ScInN$_2$ (space group R$\bar{3}$m, rhombohedral), at 4 GPa / PBE0 / computed minimum direct energy gap: 4.638 eV
GaNbCGe (space group R3m, rhombohedral) / GGA-PBE / volume: 17 Å³/atom
WSb$_2$ (space group Fdd2, orthorhombic) / DFT-LDA (remark: doubtful: it includes the strain energy of another functional's geometry) / formation energy per atom: 0.4 eV atom⁻¹
Cr3Re (space group P4/mmm) / rSCAN / volume: 12 Å³/atom
GaAs (space group P63mc), on the lattice of InAs / HSE / computed band gap: 0.0 eV; vs experimental value: unstrained GaAs (phase not stated): band gap 1.5 eV (onset of fitted square-root DOS curve after zero-loss subtraction, EELS)
Mn$_2$Fe$_2$Co (space group Cm, monoclinic), +3.6% biaxial strain in the (001) plane, other dimensions held / GGA-PBEsol (remark: doubtful) / net spin moment: 0.3 μB per atom
WTiSi$_2$ (space group Pmm2, orthorhombic), +2% biaxial strain in the (001) plane / r²SCAN / lattice parameter along the a axis: 3.128 Å / unit-cell parameter b: 4.092 Å / c: 4.635 Å / mass per unit volume: 8.058 g/cm^3 / mean NN distance: 2.630 Å / min. Ti–1NN distance: 2.650 Å
PbSnCSe (space group R3m, rhombohedral), at 2 GPa / PET-OMat-S (machine-learned potential) / volume: 26 Å³/atom
KAuO$_2$ (space group P$\bar{3}$m1, trigonal) / GGA-PBEsol / electronic density of states near the Fermi level (within about 0.2 eV): 0.488 states/eV per atom / mean carrier speed at the Fermi energy: 2.663 10⁵ m/s
AlTaN$_2$O (space group Fmmm, orthorhombic) / MACE-MPA-0 (machine-learned potential) / volume: 12 Å³/atom
VSnS$_2$Se$_2$, 2D sheet / rSCAN (remark: doubtful) / highest spin magnetic moment among all atomic sites: 1.101 μB
V$_2$WTa (space group Fm$\bar{3}$m, cubic) / PET-OMat-S (machine-learned potential) / lowest zone-center optical phonon frequency (negative if imaginary): 131.2 cm-1
purple plague (AuAl2) (space group Fm-3m), -0.75% uniaxial strain along [001] / PBEsol+SOC / electronic density of states near the Fermi level (within about 0.2 eV): 0.293 states/eV per atom / mean carrier speed at the Fermi energy: 10.29 10⁵ m/s
Heusler TmAu2In (space group Fm-3m) / r²SCAN / net spin moment: 0.4 μB per atom
Na$_3$AsP$_2$H$_{18}$ (space group P$\bar{3}$m1, trigonal), +0.75% biaxial strain in the (10-10) plane / PET-MAD-S 1.6 (machine-learned potential) / volume: 9 Å³/atom
Ni$_2$Cu$_3$Al$_3$ (space group P$\bar{6}$m2, hexagonal) / r²SCAN / electronic density of states near the Fermi level (within about 0.2 eV): 0.473 states/eV per atom